Q: What does r2SCAN meta-GGA give for Sc5AgS8 [F-43m]?
A: The conduction-band effective mass is 0.67 m_0.

Task: estimate the optB88-vdW result for TiMoVCrC<sub>2</sub> [P4mm, tetragonal].
Answer: V/N 11.2 A^3/atom

Task: estimate the HISS result for Ba3P2O8 [R-3m] (+2.25% shear strain between [1-100] and [11-20]).
Answer: calculated band-gap energy 7.89 eV

Q: What does HISS give for Ta<sub>2</sub>RhSi<sub>2</sub> [P4/mbm, tetragonal]?
A: The calculated band-gap energy is 0.00 eV.

Q: What does DFT (PBEsol) give for Pb<sub>3</sub>Ge<sub>2</sub>Si [P3m1, trigonal]?
A: The heat of formation is 0.34 eV per atom.

Q: What does DFT (PBEsol) give for Ca<sub>3</sub>ZnO<sub>4</sub> [Cmmm, orthorhombic]?
A: The softest optical mode frequency at q = 0 (negative if unstable) is -31.63 1/cm, the average high-frequency dielectric constant is 4.251 and the mean long-wavelength refractive index is 2.062.

Task: estimate the DFT (PBEsol) result for Cs<sub>2</sub>NiBr<sub>5</sub> [I4mm, tetragonal].
Answer: bulk modulus 11 GPa

Task: estimate the sX-LDA result for skutterudite iridium triantimonide ((111) in-plane biaxial strain of -0.8%) (remark: doubtful: the gap is so narrow that the bands may be crossed or inverted).
Answer: calculated minimum direct band gap 0.021 eV

Task: estimate the AM05 result for TaW<sub>4</sub>N<sub>5</sub> [Amm2, orthorhombic].
Answer: electronic DOS in a window of about ±0.2 eV centered on the Fermi energy 0.427 states/eV per atom

Task: estimate the HSE06 hybrid DFT result for InGe<sub>2</sub>Te<sub>3</sub> [P-3m1, trigonal] (with the lattice vectors of InSn<sub>2</sub>Te<sub>3</sub>).
Answer: electronic DOS in a window of about ±0.2 eV centered on the Fermi energy 0.345 states/eV per atom

Task: estimate the HSE06+D3(BJ) result for AsP5 [Cm].
Answer: calculated band-gap energy 0.74 eV

Task: estimate the N12 result for NH<sub>4</sub>At [Imm2, orthorhombic] ((001) in-plane biaxial strain of -2%).
Answer: softest optical mode frequency at q = 0 (negative if unstable) -79.30 1/cm, average high-frequency dielectric constant 3.013 and mean long-wavelength refractive index 1.736

Task: estimate the PET-OMat-S (machine-learned potential) result for ScNaTe<sub>2</sub> [P-3m1, trigonal].
Answer: heat of formation -1.19 eV per atom

Q: What does r2SCAN meta-GGA give for SnGeSi2O8 [Cmm2]?
A: The orientationally averaged effective hole mass (harmonic average) is 1.408 m_0.

Task: estimate the r2SCAN meta-GGA result for CsRbCaBrI<sub>3</sub> [Imm2, orthorhombic].
Answer: calculated minimum direct band gap 4.596 eV

Q: What does DFT (PBEsol) give for Ni<sub>4</sub>Ag<sub>4</sub>Ge [I4/mmm, tetragonal] (remark: without LO-TO splitting)?
A: The highest Γ-point phonon frequency is 222 1/cm.

Task: estimate the r2SCAN meta-GGA result for high-temperature hexagonal barium aluminate.
Answer: softest optical mode frequency at q = 0 (negative if unstable) 61.12 1/cm

Task: estimate the DFT (PBEsol) result for K<sub>2</sub>SbO<sub>3</sub>F [I4mm, tetragonal].
Answer: calculated band-gap energy 1.08 eV

Task: estimate the DFT (PBEsol) result for chalcopyrite cadmium tin phosphide [I-42d, tetragonal] (remark: without LO-TO splitting).
Answer: highest Γ-point phonon frequency 339 1/cm

Task: estimate the optB88-vdW result for HfPt3S8 [P-3m1] (+3% biaxial strain in the (0001) plane).
Answer: calculated band-gap energy 0.37 eV

Task: estimate the DFT (PBEsol) result for tungsten diarsenide [C2/m, monoclinic] (+3% uniaxial deformation along [010], cell otherwise fixed) (remark: without LO-TO splitting).
Answer: highest Γ-point phonon frequency 284 1/cm

Task: estimate the HSE06 hybrid DFT result for CoNi<sub>3</sub>In<sub>4</sub> [Im-3m, cubic].
Answer: electronic DOS in a window of about ±0.2 eV centered on the Fermi energy 0.212 states/eV per atom, spin polarisation near the Fermi level 10.51 % and max. atomic spin moment m<sub>s</sub> 1.834 μ_B

Q: What does r2SCAN meta-GGA give for Fr2TlInCl6 [Fm-3m]?
A: The average high-frequency dielectric constant is 3.153, the mean long-wavelength refractive index is 1.776 and the n<sub>e</sub> − n<sub>o</sub> is 0.000.

Q: What does DFT (PBEsol) give for InB<sub>4</sub>P<sub>4</sub>Sb [I-4, tetragonal]?
A: The V/N is 14.8 A^3/atom.

Q: What does r²SCAN+rVV10 give for InAl3P3Sb [Pmm2] (+3% biaxial strain in the (001) plane)?
A: The E(ε) − E(0) is 13.88 meV atom⁻¹ and the mean biaxial stress (tension positive) is 3.062 GPa.

Q: What does HSE06 hybrid DFT give for Y4N3 [I4/mmm]?
A: The V/N is 16.8 A^3/atom.

Q: What does MACE-MPA-0 (machine-learned potential) give for pentacopper silicide [R32, rhombohedral] (with the lattice vectors of Cu<sub>5</sub>Ge) (remark: without LO-TO splitting)?
A: The highest Γ-point phonon frequency is 234 1/cm.

Q: What does MACE-MPA-0 (machine-learned potential) give for AlCdInO<sub>4</sub> [R3m, rhombohedral]?
A: The isotropic shear modulus μ (Hill approximation) is 42.13 GPa, the Hill-averaged Young's modulus is 115.1 GPa, the elastic stiffness c11 is 198.5 GPa, the elastic stiffness c12 is 103.5 GPa, the elastic stiffness c13 is 107.8 GPa and the elastic stiffness c33 is 273.0 GPa.

Task: estimate the DFT (PBEsol) result for SrAg<sub>2</sub>S<sub>2</sub> [I4<sub>1</sub>/amd, tetragonal] (uniaxial strain ∥ [110]: +2%).
Answer: V/N 23.1 A^3/atom

Q: What does r2SCAN meta-GGA give for Co4Ga3Ge [P4/mmm]?
A: The lattice parameter a is 2.859 Å, the unit cell dimension c is 11.46 Å, the mass density is 9.172 g/cc, the mean NN distance is 2.459 Å, the d<sub>min</sub>(Ga–first shell) is 2.463 Å and the maximum first-shell bond length around gallium is 2.524 Å.

Task: estimate the DFT (PBEsol) result for Ti<sub>2</sub>NbB<sub>2</sub> [P4/mbm, tetragonal] (with the lattice vectors of Ti<sub>2</sub>VB<sub>2</sub>).
Answer: electronic DOS in a window of about ±0.2 eV centered on the Fermi energy 0.776 states/eV per atom

Task: estimate the r2SCAN meta-GGA result for GaAl<sub>3</sub>BAs<sub>5</sub> [R3m, rhombohedral].
Answer: softest optical mode frequency at q = 0 (negative if unstable) 52.03 1/cm